First-principles data

* SiO2/Si(110), Si dangling bond (backed by three Si, a centre of the Pb family) near the interface, 0.9 Å into the Si from interface 1, total charge 0, reaction: Si• + HCl → Si-Cl + H: HISS (remark: one path at one site in one model; the released atom ends up bonded, not free; not checked against measurements) initial-state energy relative to the isolated neutral dangling bond and gas-phase HCl 1.08 eV, transition-state energy, ETS, with the bare neutral dangling bond and HCl in the gas phase as the energy zero 1.39 eV, final-state energy, EFS, with the bare neutral dangling bond and HCl in the gas phase as the energy zero 0.09 eV, ΔE of reaction, isolated reactants to isolated products 0.71 eV